Computed values

formula, system, method, remark, net Rh gain per ALD cycle at a substrate temperature of 200 °C [atoms/nm²], net Rh gain per ALD cycle at a substrate temperature of 300 °C [atoms/nm²], net Rh gain per ALD cycle at a substrate temperature of 400 °C [atoms/nm²]
Rh(EtCp)(CO)2/purge/O2/purge/H2/purge sequence for thermal ALD of Rh on Rh(111), "doses: 10 Pa for 2 s then 100 Pa for 10 s then 100 Pa for 10 s, with 5 s purges", a mean-field microkinetic model on rev-vdW-DF2 (worse than guessing on published processes), "this model missed its lab check; the model has no sink for the precursor's carbon, so any that stays limits growth; by-products leave only because the model's crowding weakens their binding; self-limited growth", 3.3, 3.9, 5.1